Simulation summary

rev-vdW-DF2 gives the reaction O2* → 2 O* on Rh(211) precovered with 7.5 O per nm² (1.07 nm² cell) (remark: this method missed its lab check on clean surfaces' barriers; the layer rearranges into a higher form than its reference, and a lower one may exist; any barrier to entering the layer is left out; no saddle, as the path falls straight to the products) an Ea,app along the proposed path (gas-phase reactant as reference) of -1.22 eV.

HSE06 ΔSCF on r2SCAN+rVV10 geometries predicts that a surface F atom (bonded to H and Al; donating an H bond to Br; level with the adsorbate-free surface's top heavy atom) beside reacted HBr (split into Br (on Al) and H (on F)) on (0001)-oriented AlN with three-quarters of a monolayer of fluorine atoms, referenced to the topmost aluminum layer (adsorbed at an areal density of 1.00/nm²) (remark: its lab check passed, but had no case like this; the slab has an unscreened polarization field; the slab's own field lowers the top's lines by roughly 0.55 eV against the substrate's; other products may be lower) has a F 1s binding energy (referenced to the vacuum level of the adsorbate-free surface, calibrated to one measured line) of 693.61 eV.

DD-PBE0 on HSE06 geometries predicts that the (Zn_{Si}–Cr_{i}) defect complex in diamond cubic Si (Fd-3m, cubic) (charge 0, spin 2, about Cs symmetry, nucleus: Si with 4 Si at 2.33 to 2.41 Å and 1 Cr at 2.55 Å, 2.55 Å from the atom with the most spin) has a net unpaired spin inside the atomic Voronoi polyhedron of 0.069 electrons.

binary-encounter-Bethe (BEB) theory on G0W0 levels//ωB97X-D3(BJ) gives gaseous Cu(nacnac)(PH3) (name: (N,N'-dimethyl-2,4-pentanediiminato)(phosphine)copper) (remark: not checked against measurements) a total electron ionization cross section at 50 eV of 31.2 Å², a total electron ionization cross section at 70 eV of 33.2 Å², a total electron ionization cross section at 100 eV of 32.7 Å², a total electron ionization cross section at 200 eV of 26.9 Å², a total electron ionization cross section at 500 eV of 16.5 Å² and a total electron ionization cross section at 1000 eV of 10.2 Å².

r2SCAN gives an O atom (bonded to 1 In and 2 Ga; 3.88 Å from the defect) at an O vacancy (charge +2; the missing O was bonded to 4 In; nearest metals In at 2.0 Å, In at 2.3 Å, In at 2.3 Å, In at 2.4 Å and Ga at 3.8 Å) in In-Ga-Zn oxide (amorphous, 2:3:1 metal atomic ratio) (remark: such values missed their lab check; a learned potential made the glass; includes a lasting rearrangement of the glass) a ¹⁷O NMR quadrupolar coupling parameter C_Q of 5.43 MHz and an asymmetry parameter η of the electric field gradient tensor of 0.20.

HSE06 (relaxed in HSE06) predicts that an interstitial O2 molecule in amorphous In-Ga-Zn oxide (In:Ga:Zn = 3:1:2) (remark: a learned potential made the glass; not checked against measurements, and a related check on crystals missed) has a void-adjacent-site standard deviation of the effective U of 0.45 eV.

r2SCAN predicts that a Zn atom (bonded to 4 O; 3.67 Å from the defect) at interstitial H (charge -1; as a hydroxyl; nearest metals Zn at 2.3 Å, Zn at 2.4 Å, Zn at 2.5 Å, Zn at 2.5 Å and Zn at 2.5 Å) in a-InZnO (In:Zn = 1:3) (remark: such values missed their lab check; a learned potential made the glass; it may ionize in a larger cell; metals trap two of the electrons, and in HSE06 such forms are almost never as stable as charge +1) has a C_Q(⁶⁷Zn) of 17.7 MHz and an asymmetry parameter η of the electric field gradient tensor of 0.42.

r2SCAN ΔSCF on HSE06 geometries predicts that an N atom (bonded to 2 Si at 1.72 Å and 1 Ga at 1.90 Å; 2.8 Å from the defect's centre; 1.2 Å into the amorphous Si3N4 from the interface at the metal face (0001) of Al0.25Ga0.75N) at an N dangling bond (backed by two Si and one Ga) (charge 0; spin moment 1 μB; 1.3 Å into the amorphous Si3N4 from the interface at the metal face (0001) of Al0.25Ga0.75N) in a stack of Al0.25Ga0.75N with Si3N4 films on its polar faces (remark: atoms' shifts narrowly missed their lab check; one small model of the interface; the mean of any spin-split line; the carrier is trapped on other atoms nearby; includes this model's interface dipole) has a N 1s BE shift (reference: mean line position inside defect-free Al0.25Ga0.75N) of -0.50 eV.

r2SCAN+rVV10 predicts that the ligand transfer O* + NbF5 → O-NbF4* + F*, which hands F to a top Sn atom (originally bonded to 5 O) on bare rutile SnO2(110) (1.29 nm² cell) (remark: sensitive to the slab's thickness; the ligand ends on another atom) has a ΔZPE of reaction (separated reactants → product) of 0.07 eV.

DD-RSH-CAM gives the Au_{In} defect in ordered In0.25Al0.75As (P-43m, cubic) (chemically ordered alloy) (remark: spin-orbit coupling matters here, and is left out; less sure for a partly filled d or f shell) a charge-state transition level (-1/-2) referenced to the VBM of 1.15 eV and a charge-state transition level (-1/-2) under the CBM of 1.11 eV.

r2SCAN+rVV10 predicts that a CuInP2S6-type monolayer of CuGaP2S6 at the transition state of uniform polarization reversal (polarization up, applied field D/ε0 normal to the layer, positive upward, frozen atoms) (remark: not checked against measurements) has an energy relative to its polar form at 2 V/nm of 233.79 meV per 10-atom cell.

ωB97M-V/SMD//B3LYP-D4 gives Si-C oxidation in Si(OH)F2-CH2SiH3 (SiC or SiCO cluster model) by H2SO5, aqueous (3 additional explicit water molecules, 1 M preassociated etchant, stepwise oxidation) (remark: this method missed its lab check) a free energy of the pre-reaction complex with respect to the isolated reactants at 25 °C of 20.6 kJ mol⁻¹, a ΔGIM relative to the sum of the isolated reactants (adduct intermediate, T = 25 °C) of 67.1 kJ mol⁻¹ and a ΔG of the product complex vs. separated reactants (25 °C) of -302.8 kJ mol⁻¹.

HISS gives oxygen vacancy near the a-La2O3/a-HfO2 interface (z = 0.4 Å into a-HfO2 (z = 0 at interface 2), bonding neighbors: 3 Hf, 1 La) (remark: one site in one model; not converged with the cell's size; a lower structure may be missing; the same calculation in HSE06 missed its lab check) a trap energy ET − EV for the +2/0 transition, with respect to the a-La2O3 valence band of 4.20 eV.

r2SCAN+rVV10 predicts that a free-standing (010) film of 6 cation layers cut from polar orthorhombic (Pca21) ZrO2 (polar axis c, with 2 NH3 taken up on each face per 27 Å² cell) (remark: not checked against measurements; sensitive to the arrangement of H; the k-mesh can miss a band edge) has an average bulk-based EA of the two surfaces of 0.16 eV.

PBEsol gives the band of the bend of GeH bonded to three Ge (one mode per cell) at the reacting site after the step SiH2Cl2(g) → SiHCl2* + H* (at the two atoms of one dimer (bare Ge and bare Ge)) on clean Ge(001)-2×1 (2.6 nm² cell) (remark: the product may have lower forms) a band position (harmonic approximation) of 521 cm⁻¹.

HSE06 gives an O vacancy with added 2 H near the interface of SiO2 on Si(001) (model 2) (1.4 angstroms inside the SiO2 (amorphous) from interface 1) (remark: one site in one model; the passivant doesn't stay bonded at the defect) an integrated spin density in charge state +1 of 1 μ_B and a largest Hirshfeld-projected spin on any one atom, an Si atom, charge state +1 of 0.52 μ_B.

rev-vdW-DF2 predicts that an ordered monolayer of the thiol C11H25NS (R-SH → RS* + ½ H2, R = 11-aminoundecyl) on bare W(110) (3.54 molecules per nm², 1 per cell) (remark: not checked against measurements) has an average reaction energy per adsorbate (uncoated surface and gas as reference, negative = favourable) of -3.39 eV, a monolayer formation energy per unit area from the uncoated surface and the gas (negative if favourable) of -12.0 eV/nm² and a work function of the bare surface of 5.06 eV.

PBEsol gives the band of the rock of NH2 bonded to Si (the lower in wavenumber of 2 such; 2 modes per cell) at the reacting site after the step Ru(dmbd)(CO)3 → Ru(dmbd)(CO)2* + CO (dmbd = 2,3-dimethylbutadiene) on (0001) surface of β-Si3N4 bearing 6.0 NH2 and 6.0 NH per square nanometer (cell area 1.5 nm²) (remark: not checked against measurements; the product may have lower forms) an infrared band strength per cell for out-of-plane polarisation of 2.1 km/mol.

PBEsol on HSE06 geometries predicts that the (Al_{Hf}–Lu_{Hf}) defect complex in monoclinic HfO2 (P21/c, monoclinic) (charge -1, spin 1/2, about C1 symmetry, nucleus: Lu with 7 O at 2.13 to 2.57 Å, part of the defect, 2.57 Å from the atom with the most spin) (remark: this charge is never the stable one; the isotropic part lacks core polarization) has a ¹⁷⁵Lu isotropic hyperfine parameter a of 38.4 MHz and an anisotropic ¹⁷⁵Lu hyperfine constant b (A∥ = a + 2b) of 10.8 MHz.

RPBE on r2SCAN geometries predicts that Al_i in amorphous Ti38B25N37 (largest interstitial voids as initial sites, relaxed, arithmetic mean over sites) (remark: not checked against measurements; a learned potential made the glass) has a solution energy with bulk aluminum as the reference state of 0.18 eV.

r2SCAN on HSE06 geometries predicts that the (Sn_{Ge}–V_{Si}) defect complex in zinc-blende Si0.5Ge0.5 (an ordered alloy, charge 0, spin 1, about C3v symmetry, nucleus: Si with 4 Ge at 2.39 to 2.41 Å, 2.4 Å from the atom with the most spin, mean of 6 alike) (remark: the ground state is unsure; probably depends on the cell's size) has a net unpaired spin inside the atomic Voronoi polyhedron of 0.037 electrons.

rev-vdW-DF2 predicts that the reaction Al(acac)Cl2* → AlCl2* + acac* on Al/Cu-terminated θ-CuAl2(101) (acac: acetylacetonate) (remark: this method missed its lab check; DFT didn't follow the whole path) has a reaction barrier measured from the adsorbed reactant of 0.37 eV and a transition-state energy relative to the gas-phase reactant of -0.73 eV.

rev-vdW-DF2 predicts that the clean m-WO3(001) surface with an adsorbed Mo_5 cluster (most favorable adsorption geometry found, cluster unreacted with the surface) (remark: the same calculation in r2SCAN+rVV10 missed its lab check; includes a change of depth between the clusters; rests on an intact structure that is metastable against reacting with the surface) has a splitting energy into 3-atom + 2-atom adsorbed clusters of 0.39 eV.

PBE0-D3(BJ)//ωB97X-D3(BJ) predicts that the pre-reaction complex of the gas-phase protolysis Sc(OH)2Cl + H2O → Sc(OH)3 + HCl (multiplicity = 1) (remark: not checked against measurements) has an enthalpy minus the summed enthalpies of the isolated reactants, all at 298 K of -96.4 kJ mol⁻¹.